compound	space group	case	functional	remark	result	measured
2H-tin disulfide	#164	nanosheet, 4 layers thick	PBE+D3	-	ionization potential 6.61 eV	SnS2 (P-3m1): ionisation energy 6.44 eV (single crystal, 300 K, slight surface contamination, possible band bending, XPS)
Hf4TlSn2	#65	-	SCAN	doubtful: it includes the strain energy of another functional's geometry	E_f -0.06 eV atom⁻¹	-
Cd2Zn3S3Te2	R3m	-	Stillinger-Weber (force field)	-	isotropic shear modulus μ (Hill approximation) 33.13 GPa; modulus of elasticity (Hill average) 87.39 GPa; elastic constant C11 139.9 GPa; elastic constant C12 65.95 GPa; elastic constant C13 50.38 GPa; elastic constant C33 117.0 GPa	-
rock-salt tin telluride	#225	Ga atom occupying a Sn lattice site, site fraction 1/16	DFT-PBEsol	-	theoretical E_LUMO − E_HOMO 0.000 eV	-
ThPt2Si2	P4/nmm	neutral Si interstitial, 30-atom cell	DFT-r2SCAN	-	D(E) averaged from about 0.4 eV below to about 0.4 eV above E_F 0.322 states/eV per atom	-
CrAlB3	Cm	(010) surface, 7.3 Å film	DFT-PBEsol	doubtful	E_vac − E_F 4.42 eV	-
Na2PtH6	#225	Li atom occupying a Na lattice site, site fraction 1/8	HSE06@PBE	-	theoretical widest DOS gap near the Fermi level E_F 4.402 eV; theoretical E_LUMO − E_HOMO 4.402 eV	-
GaAl2As3	#44	(100)-oriented surface, slab thickness = 6.0 Å	DFT-HSE06	-	CBM depth below vacuum 4.84 eV	-
In4Sn3Pb	#121	-	MACE-MPA-0 (machine-learned potential)	-	largest normal-mode wavenumber at the simulation cell's Brillouin-zone center 124.3 cm⁻¹; mixing enthalpy with respect to I-4m2 InSn and I-4m2 InPb -0.584 meV/atom	-
Fe2Co2PtNi3	P4mm	Au substituting for Co, 1 in 8	DFT-PBE	-	a-axis lattice constant 3.649 Å; c 7.241 Å; average of the 12 shortest interatomic distances from the doping site 2.643 Å; relative change in mean atomic volume 2.055 %	-
Co2HfSi2	#139	(100)-oriented surface, slab thickness = 7.4 Å	MACE-MPA-0 (machine-learned potential)	-	specific surface energy 2.41 J/m²	-
antimony sulfoiodide (SbSI)	#62	neutral antisite Sb on the I sublattice, supercell of 24 atoms	rSCAN	-	theoretical widest DOS gap near the Fermi level E_F 0.463 eV; theoretical E_LUMO − E_HOMO 0.424 eV	undoped SbSI (paraelectric, Pnma): optical gap 1.95 eV (300 K, optical absorption edge)
ScHf3	#194	(0001)-oriented surface, slab thickness = 7.6 Å	PW91	-	D(E) averaged from about 0.2 eV below to about 0.2 eV above E_F 1.878 states/eV per atom	-
WGeSi	I4mm	(100) surface, 8.1 Å film	optB88-vdW	doubtful: it includes the strain energy of another functional's geometry	specific surface energy 2.22 J/m²	-
ordered Mg2Si0.5Ge0.5	#123	neutral antisite Ge on the Si sublattice, supercell of 24 atoms	PBE0	-	theoretical widest DOS gap near the Fermi level E_F 1.126 eV; theoretical E_LUMO − E_HOMO 1.126 eV	-
ordered Hf0.2Zr0.8O2	#87	neutral antisite Hf on the Zr sublattice, supercell of 45 atoms	DFT-PBE	-	avg. 1NN radial relaxation around the defect (+ outward, − inward) -0.007 Å; maximum atomic displacement in the host lattice 0.007 Å	-